Calculated properties

DFT-r2SCAN run on VCrPt2 [Cmmm] finished: net moment = 0.00 μB per atom
DFT-r2SCAN run on cubic double perovskite Ba2ScOsO6 finished: net moment = 0.00 μB per atom
DFT-r2SCAN run on ScNbFe [Amm2] finished: net moment = 0.37 μB per atom
r²SCAN+U run on monoclinic SrCo2(PO4)2·2H2O [C2/m, monoclinic] finished: net moment = 0.00 μB per atom
DFT-r2SCAN run on orthorhombic La2Zn2Sn [Cmmm, orthorhombic] finished: net moment = 0.00 μB per atom
DFT-r2SCAN run on tetragonal CoNiPd2 [P4/mmm, tetragonal] finished: net moment = 0.89 μB per atom
DFT-r2SCAN run on triclinic Cs(Cl2)(NO3)2 [P-1, triclinic] finished: net moment = 0.09 μB per atom
DFT-r2SCAN run on tetragonal Y4CoPd3 [P4/mmm, tetragonal] finished: net moment = 0.00 μB per atom
DFT-r2SCAN run on trigonal Cs2LiAgF6 [P-3m1, trigonal] finished: net moment = 0.20 μB per atom
DFT-r2SCAN run on monoclinic CrZr2Se4 [C2/m, monoclinic] finished: net moment = 0.00 μB per atom
DFT-r2SCAN run on trigonal BaNpVO6 [P312, trigonal] finished: net moment = 0.22 μB per atom
r²SCAN+rVV10 run on monoclinic Rb3MnS3 [P2_1/c, monoclinic] finished: net moment = 0.00 μB per atom